Within r2SCAN on HSE06 geometries, substitutional Mn in diamond cubic Si (#227) (charge -1, spin 2, about Cs symmetry, nucleus: Mn with 4 Si at 2.43 to 2.47 Å, part of the defect and with the most spin) (remark: not checked against measurements; may be spin-contaminated) is found to have a ⁵⁵Mn NQCC (eQV_zz/h) of 63.2 MHz.